Computed values

Sc12Co6Cu (Im-3) by DFT-r2SCAN → abs(CQ) for Co 49.5 MHz, highest zero-field quadrupole resonance frequency of the Co nuclei 10.3 MHz, principal EFG component Vzz at the Cu site 0.00 ×10²¹ V/m²
Pd2Zn2In (P4/mbm) by DFT-r2SCAN → C_abs/V of a small sphere in water (400–700 nm) 19 μm²/μm³, C_abs/V of a small sphere in water (700–1350 nm) 6.1 μm²/μm³
Sn₄Pd₃RhSr₂ (P4̄m2, tetragonal), 119Sn nuclear gamma resonance (NGR) spectrum by DFT-r2SCAN → average isomer shift relative to CaSnO₃ or SnO₂ 1.83 mm/s
ZnRh₂Co (Fm3̄m, cubic) by DFT-r2SCAN → ε′(633 nm) -11, imaginary part of the dielectric constant at a wavelength of 633 nm 30
Ag₂LiAsSe₄ (I4̄, tetragonal) by r2SCAN+rVV10 → principal EFG component Vzz at the Li site -0.04 ×10²¹ V/m², asymmetry parameter η of the Li EFG tensor 0.00, abs(CQ) for Li 0.039 MHz, highest zero-field quadrupole resonance frequency of the Li nuclei 0.019 MHz, principal EFG component Vzz at the As site -0.101 ×10²¹ V/m², asymmetry parameter η of the As EFG tensor 0.00
RhAl6 (Cmcm) by DFT-r2SCAN → ρλ along the worst axis 17.5 ×10⁻¹⁶ Ω m²
BiCdNa (P6₃mc, hexagonal) by r2SCAN+rVV10 → Bader partial charge averaged over Na sites 0.83 e, Bader partial charge averaged over Cd sites 0.06 e, Bader partial charge averaged over Bi sites -0.89 e
Na₃CO₃F (R3̄c, rhombohedral) by DFT-HSE06 → computed smallest valence-to-conduction band separation at the same k-point 6.35 eV, computed E_gap with SO coupling 6.35 eV
V₆ScGe₆ (P6/mmm, hexagonal) by DFT-r2SCAN → Im ε_inter at ħω = 3 eV 14, Im ε_inter at ħω = 5 eV 15
SnCrF₄ (I4₁md, tetragonal) by DFT-HSE06 → maximum absolute local magnetic moment on Cr (atomic-sphere integration) 3.17 μB
GaZnPtSr (R3m, rhombohedral) by DFT-r2SCAN → ρλ along the worst axis 42.2 ×10⁻¹⁶ Ω m²
Ba2BiZnO5 (Cmc21) by DFT-r2SCAN → computed E_gap with SO coupling 0.00 eV
AlBa₂O₃F (P4/nmm, tetragonal) by DFT-r2SCAN → r2SCAN band gap without spin-orbit coupling 3.40 eV
Au₆Pd₂Sc (C2/m, monoclinic) by DFT-r2SCAN → abs(CQ) for Pd 66.6 MHz, highest zero-field quadrupole resonance frequency of the Pd nuclei 19.8 MHz
β-Zn3(PO4)2 (P21/c) by DFT-r2SCAN → dNN(P–O) 1.53 Å, dNN(Zn–O) 1.88 Å
VCuO₃F (P1̄, triclinic) by DFT-r2SCAN → elastic constant C45 -15.6 GPa, elastic constant C46 1.8 GPa, elastic constant C56 -1.9 GPa
Bi₂Pd₈Se (Immm, orthorhombic) by DFT-r2SCAN → electronic density of states at the Fermi level N(EF) 0.53 per eV per atom
Mn₇Cr₂Sc₃ (C2, monoclinic) by DFT-r2SCAN → ρλ along the worst axis 65.7 ×10⁻¹⁶ Ω m²
β-ErH₂ by DFT-r2SCAN → ħω_p (intraband, unscreened) 5.02 eV, lowest plasmon frequency 1.79 eV, interband absorption edge 2.26 eV, width of the transparent region above the plasmon frequency 0.48 eV, αs (opaque sample) 46 %, visible transmittance T_vis at a film thickness of 10 nm 83 %
Li6NiBr8 (Fm-3m) by r2SCAN+U → principal EFG component Vzz at the Li site 0.00 ×10²¹ V/m², principal EFG component Vzz at the Ni site -0.024 ×10²¹ V/m², asymmetry parameter η of the Ni EFG tensor 0.00, abs(CQ) for Ni 0.094 MHz, highest zero-field quadrupole resonance frequency of the Ni nuclei 0.047 MHz
Y₄N₂S₃ (C2/m, monoclinic) by DFT-r2SCAN → principal EFG component Vzz at the N site -1.99 ×10²¹ V/m², asymmetry parameter η of the N EFG tensor 0.05, abs(CQ) for N 0.984 MHz, highest zero-field quadrupole resonance frequency of the N nuclei 0.750 MHz
Ni₂NaK₃Cl₉ (P3̄m1, trigonal) by DFT-HSE06 → computed energy gap for one spin direction 3.29 eV
Cu₃MnSe₄O₁₂ (P1̄, triclinic) by r2SCAN+U → CBM effective mass 3.40 m_0
UAuFrTe₃ (Cmcm, orthorhombic) by r2SCAN+rVV10 → ΔHf -0.94 eV/atom